compound	symmetry	system	functional	remark	result
1T-niobium ditelluride	P-3m1	-	PET-OMAD-S (machine-learned potential)	doubtful: it includes the strain energy of another functional's geometry	heat of formation -0.4 eV/atom
ordered AuIn<sub>0.5</sub>Ga<sub>0.5</sub>O<sub>2</sub>	C2/m	-	DFT-r2SCAN	-	lattice parameter a 12.44 angstrom; unit-cell parameter b 3.151 angstrom; unit cell dimension c 5.495 angstrom; density ρ 9.996 g/cc; mean nearest-neighbour distance 2.039 angstrom; ∠(a, c) of the conventional cell 97.85 degrees
Cd<sub>2</sub>In<sub>2</sub>O<sub>5</sub>	-	ultrathin sheet	RPBE	-	electron affinity χ 6.5 eV
Mg2Cd2TeSe3	R3m	-	DFT-PBEsol	-	elastic constant C<sub>13</sub> 32.06 GPa; elastic constant C<sub>33</sub> 73.62 GPa; elastic constant C<sub>44</sub> 12.09 GPa; ν<sub>H</sub> 0.359; aggregate compressional wave velocity V<sub>P</sub> 3.761 km s⁻¹; transverse wave speed c<sub>T</sub> in a polycrystalline solid 1.765 km s⁻¹
Pb2AlNbO6	Amm2	-	MACE-MPA-0 (machine-learned potential)	-	lowest optical-branch frequency at the BZ center (negative for an imaginary mode) 38.51 cm^-1
ordered GeZr<sub>0.5</sub>Ti<sub>0.5</sub>O<sub>3</sub>	R3m	under uniaxial strain of +2.4% in the [0001] direction, other dimensions fixed	SevenNet-0 (machine-learned potential)	-	E(ε) − E(0) 2.455 meV per atom; uniaxial stress (tension positive) 2.292 GPa
CoNiSi<sub>2</sub>	Pmc2<sub>1</sub>	-	DFT-r2SCAN	-	DOS near E<sub>F</sub> (about ±0.2 eV) 0.306 states/eV per atom
Pb<sub>4</sub>C<sub>3</sub>Ge	R3m	-	rev-vdW-DF2	-	heat of formation 1.3 eV/atom